Computed values

| compound | space group | functional | largest magnitude of the magnetisation integrated over one Ce-centred atomic sphere [Bohr magnetons] |
|---|---|---|---|
| Na₂CeAu₂Se₄ (sodium cerium gold selenide) | C2/m, monoclinic | DFT-HSE06 | 0.86 |